Computed values

DFT (LDA) run on BaCaF2Cl2 (space group P4mm, No. 99) finished: lowest zone-center optical phonon frequency (negative if imaginary) = 104.9 cm-1, mean electronic dielectric constant ε_∞ = 3.229, long-wavelength refractive index n_∞ averaged over polarisation directions = 1.797, refractive index difference n_e − n_o = -0.019
DFT-PBEsol run on Na3SbS4 (sodium thioantimonate) (space group I-43m, No. 217) finished: lowest zone-center optical phonon frequency (negative if imaginary) = 66.48 cm-1, mean electronic dielectric constant ε_∞ = 5.081, long-wavelength refractive index n_∞ averaged over polarisation directions = 2.254, refractive index difference n_e − n_o = 0.000
DFT-PBEsol run on NaHF2 (sodium bifluoride) (space group R-3m, No. 166), under uniaxial strain of -1.2% in the [0001] direction finished: lowest zone-center optical phonon frequency (negative if imaginary) = 153.8 cm-1, mean electronic dielectric constant ε_∞ = 1.724
DFT-PBEsol run on ZrSi5Ge6 (space group C2) finished: lowest zone-center optical phonon frequency (negative if imaginary) = 38.66 cm-1
optB88-vdW run on PtTe2 (space group P-3m1) (remark: doubtful: it relaxed to a cell whose proportions differ from the given one's by over 8%) finished: lowest zone-center optical phonon frequency (negative if imaginary) = 108.5 cm-1
PBE+D3(BJ) run on Ga4TeSe3 (space group P3m1, No. 156), ε = +1% along [0001], all other strain components zero finished: lowest zone-center optical phonon frequency (negative if imaginary) = 21.42 cm-1
PET-OMat-S+D3(BJ) (machine-learned potential) run on rhombohedral bismuth selenide (space group R-3m, No. 166) finished: lowest zone-center optical phonon frequency (negative if imaginary) = 41.26 cm-1
DFT-PBEsol run on NaCl-type calcium selenide, under uniaxial strain of -1.2% in the [111] direction finished: lowest zone-center optical phonon frequency (negative if imaginary) = 182.7 cm-1, mean electronic dielectric constant ε_∞ = 5.858, long-wavelength refractive index n_∞ averaged over polarisation directions = 2.420, refractive index difference n_e − n_o = -0.004 [lab value: unstrained CaSe (Fm-3m): refractive index = 2.292 (at 555 nm); unstrained CaSe (rock-salt, Fm-3m): electronic permittivity = 5.04]
DFT (LDA) run on HfS2, sheet finished: lowest zone-center optical phonon frequency (negative if imaginary) = 155.3 cm-1
PET-OMat-S (machine-learned potential) run on Ge3Si (space group P3m1, No. 156), (0001) biaxial strain, ε = +1.5% finished: lowest zone-center optical phonon frequency (negative if imaginary) = 52.96 cm-1
WC run on Rb2CaH4 (space group I4/mmm) finished: lowest zone-center optical phonon frequency (negative if imaginary) = 60.43 cm-1
DFT-PBEsol run on chalcopyrite AgInS2 (space group I-42d), -3% biaxial strain in the (110) plane finished: lowest zone-center optical phonon frequency (negative if imaginary) = 24.93 cm-1
DFT-PBE run on CuPt-ordered InGaSb2 (space group R3m, No. 160), (0001) biaxial strain, ε = -0.8% finished: lowest zone-center optical phonon frequency (negative if imaginary) = 35.71 cm-1
SevenNet-0+D3(BJ) (machine-learned potential) run on LiNbS3 (lithium niobium sulfide) (space group R3c, No. 161) finished: lowest zone-center optical phonon frequency (negative if imaginary) = 65.74 cm-1
AM05 run on Hg2SeTe (space group P3m1, No. 156), lattice fixed to that of Cd2SeTe finished: lowest zone-center optical phonon frequency (negative if imaginary) = 19.89 cm-1
DFT-PBEsol run on TiRuCN (space group R3m) finished: lowest zone-center optical phonon frequency (negative if imaginary) = 140.1 cm-1
MACE-MPA-0 (machine-learned potential) run on hexagonal Rb3Sb (space group P63/mmc), -3% uniaxial strain along [1-100] finished: lowest zone-center optical phonon frequency (negative if imaginary) = 27.95 cm-1
PBE+D3(BJ) run on beta-GaSe (space group P63/mmc), -1% biaxial strain in the (0001) plane finished: lowest zone-center optical phonon frequency (negative if imaginary) = 22.56 cm-1
PET-OMat-S (machine-learned potential) run on MnCoNi6 intermetallic (space group Pmm2, No. 25) finished: lowest zone-center optical phonon frequency (negative if imaginary) = 135.0 cm-1
PET-MAD-S 1.6 (machine-learned potential) run on GaAlN2 (gallium aluminum nitride) (space group R3m, No. 160) finished: lowest zone-center optical phonon frequency (negative if imaginary) = 186.3 cm-1
PET-OMAD-S (machine-learned potential) run on osbornite (titanium nitride), under uniaxial strain of -0.5% in the [110] direction finished: lowest zone-center optical phonon frequency (negative if imaginary) = 533.8 cm-1
DFT-PBEsol run on LiScS2 (space group R-3m), -1% biaxial strain in the (0001) plane finished: lowest zone-center optical phonon frequency (negative if imaginary) = 198.3 cm-1, mean electronic dielectric constant ε_∞ = 7.286
DFT-PBEsol run on SrCd2As2 (strontium cadmium arsenide) (space group P-3m1, No. 164) finished: lowest zone-center optical phonon frequency (negative if imaginary) = 61.63 cm-1
DFT-PBEsol run on ScCu2 (space group I4/mmm) finished: lowest zone-center optical phonon frequency (negative if imaginary) = 163.8 cm-1